DFT results

BiGeTe3 (P-31m) | HSE06 | computed electronic band gap 0.83 eV